r2SCAN run on a-InGaZnO4 at a low density of 5.24 g/cm³, Zn atom (bonded to 4 O; 3.55 Å from the defect) at interstitial H (charge -1; as H on metal; nearest metals Ga at 1.6 Å, Zn at 1.8 Å, Ga at 3.0 Å, Zn at 3.2 Å and Ga at 3.3 Å) (remark: not checked against measurements; a learned potential made the glass; usually not the lowest form at this charge; without the cell's charged background, about 0.2 eV higher per unit of positive charge; with the core hole its sign may differ) finished: Zn 1s binding energy shift in the initial-state approximation, relative to the Zn mean in the pristine film = -0.04 eV, change in the atom's initial-state Zn 1s binding energy on introducing the defect = 0.03 eV
transition-state theory on optB88-vdW//r2SCAN+rVV10 run on methylated amorphous SiO2 with 2.8 Si-CH3/nm² and 1.4 OH/nm² (model of SiOCH), tetrakis(dimethylamido)hafnium adsorbed on a full inhibitor layer of (dimethylamino)trimethylsilane (bound by SiMe3(NMe2) + H* → SiC3H9* + C2H7N; 0.7 per nm²), 1.45 nm² cell, gas at 10 Pa (remark: not checked against measurements; one patch of a glass that a learned potential made; the slab may have a lower form; with estimated vibrations) finished: common logarithm of the fraction of sites occupied by the intact molecule at equilibrium at 250 °C, disregarding reactions = -4.9
r2SCAN ΔSCF on r2SCAN+rVV10 geometries run on bare Ru(0001), C atom (in C6H14NSi; bonded to 3 H and C; one of 4 alike) of reacted SiH3(NiPr2) (split into C6H14NSi (on Ru) and 3 × H (on Ru)), coverage 0.99 per nm² (remark: its lab check passed, but had no case like this; other products may be lower; the hole is probably overscreened in this small cell; a charge-transfer final state, so the main line may lie higher) finished: C 1s core-level binding energy relative to EF (calibrated against one experimental peak) = 284.58 eV
transition-state theory on optB88-vdW//r2SCAN+rVV10 run on amorphous HfO2 with 6.7 OH per 100 Å² of surface, reaction [C2H5O]* + HfI4 → I* + [C2H5O]HfI3 at a full inhibitor layer of ethanol (bound by EtOH + OH* → C2H5O* + H2O; 5.9 per nm²), 1.19 nm² cell, gas at 10 Pa (remark: not checked against measurements; from a constrained structure, not a true saddle; in the adsorbed product the ligand only bridges to the surface; one patch of a glass that a learned potential made; the products lie above the transition state; with estimated vibrations) finished: lg(k_rev/s⁻¹), T = 250 °C = 11.3
PBEsol run on clean Si(001)-(2×1) surface, band of the antisymmetric P-H stretch of PH2 bonded to Ge (one mode per cell) at the reacting site after the step PH3(g) → PH2* + H* (at the two atoms of one dimer (bare Ge and bare Ge)), 2.4 nm² cell (remark: not checked against measurements; the product may have lower forms) finished: IR intensity per cell from the dynamic dipole normal to the surface = 2.2 km/mol